Task: estimate the DFT-r2SCAN result for Ce4O4S3 (space group Pbam) (at 300 K).
Answer: cubic-to-harmonic force ratio in percent at classical thermal displacements 15, four-phonon share of heat-carrying phonon scattering in per cent 5 and tunnelling contribution as a percentage of thermal conductivity 12

Q: What does DFT-r2SCAN give for indium oxyhydroxide (InO(OH)) (space group Pmn2_1) (temp. 600 K)?
A: The cubic-to-harmonic force ratio in percent at classical thermal displacements is 27, the four-phonon share of heat-carrying phonon scattering in per cent is 9 and the tunnelling contribution as a percentage of thermal conductivity is 4.

Q: What does DFT-r2SCAN give for BaPdO2 (space group Cmcm) (temp. 600 K)?
A: The cubic-to-harmonic force ratio in percent at classical thermal displacements is 24, the four-phonon share of heat-carrying phonon scattering in per cent is 11 and the tunnelling contribution as a percentage of thermal conductivity is 6.

Q: What does DFT-r2SCAN give for EuTaO4 (space group C2/c) (at 600 K)?
A: The cubic-to-harmonic force ratio in percent at classical thermal displacements is 21, the four-phonon share of heat-carrying phonon scattering in per cent is 10 and the tunnelling contribution as a percentage of thermal conductivity is 17.

Task: estimate the DFT-r2SCAN result for Cu4TiTe4 (space group I-42m) (at 600 K).
Answer: cubic-to-harmonic force ratio in percent at classical thermal displacements 30, four-phonon share of heat-carrying phonon scattering in per cent 17 and tunnelling contribution as a percentage of thermal conductivity 7

Q: What does DFT-r2SCAN give for Gd2Be2GeO7 (space group P-421m) (at 600 K)?
A: The cubic-to-harmonic force ratio in percent at classical thermal displacements is 22, the four-phonon share of heat-carrying phonon scattering in per cent is 10 and the tunnelling contribution as a percentage of thermal conductivity is 20.

Task: estimate the DFT-r2SCAN result for Gd4Al4O11 (space group Pm) (temp. 300 K).
Answer: cubic-to-harmonic force ratio in percent at classical thermal displacements 12, four-phonon share of heat-carrying phonon scattering in per cent 5 and tunnelling contribution as a percentage of thermal conductivity 10

Task: estimate the r2SCAN+rVV10 result for MgAl2Te4 (space group I-42m) (at 600 K).
Answer: cubic-to-harmonic force ratio in percent at classical thermal displacements 27, four-phonon share of heat-carrying phonon scattering in per cent 18 and tunnelling contribution as a percentage of thermal conductivity 3

Task: estimate the r2SCAN+rVV10 result for chalcopyrite MgGeSb2 (temp. 600 K).
Answer: cubic-to-harmonic force ratio in percent at classical thermal displacements 27, four-phonon share of heat-carrying phonon scattering in per cent 28 and tunnelling contribution as a percentage of thermal conductivity 3

Task: estimate the r2SCAN+rVV10 result for Na2ZnSn2S6 (space group Fdd2) (temp. 300 K).
Answer: cubic-to-harmonic force ratio in percent at classical thermal displacements 20, four-phonon share of heat-carrying phonon scattering in per cent 29 and tunnelling contribution as a percentage of thermal conductivity 45

Task: estimate the r2SCAN+U result for Ca2NiPtO6 (space group P2_1/c) (temp. 600 K).
Answer: cubic-to-harmonic force ratio in percent at classical thermal displacements 27, four-phonon share of heat-carrying phonon scattering in per cent 15 and tunnelling contribution as a percentage of thermal conductivity 27

Task: estimate the DFT-r2SCAN result for Sr3GaN3 (space group P63/m) (at 600 K).
Answer: cubic-to-harmonic force ratio in percent at classical thermal displacements 26, four-phonon share of heat-carrying phonon scattering in per cent 9 and tunnelling contribution as a percentage of thermal conductivity 12

Task: estimate the r2SCAN+rVV10 result for Ca3Mg2Cu2Sb4 (space group P-3m1) (at 600 K).
Answer: cubic-to-harmonic force ratio in percent at classical thermal displacements 30, four-phonon share of heat-carrying phonon scattering in per cent 15 and tunnelling contribution as a percentage of thermal conductivity 11

Q: What does DFT-r2SCAN give for InSbS4 (space group Imma) (at 600 K)?
A: The cubic-to-harmonic force ratio in percent at classical thermal displacements is 24, the four-phonon share of heat-carrying phonon scattering in per cent is 8 and the tunnelling contribution as a percentage of thermal conductivity is 11.

Q: What does DFT-r2SCAN give for NaLuP2S6 (space group P-1) (temp. 300 K)?
A: The cubic-to-harmonic force ratio in percent at classical thermal displacements is 16, the four-phonon share of heat-carrying phonon scattering in per cent is 17 and the tunnelling contribution as a percentage of thermal conductivity is 27.

Q: What does DFT-r2SCAN give for parawollastonite (calcium metasilicate) (space group P2_1/c) (temp. 600 K)?
A: The cubic-to-harmonic force ratio in percent at classical thermal displacements is 20, the four-phonon share of heat-carrying phonon scattering in per cent is 14 and the tunnelling contribution as a percentage of thermal conductivity is 36.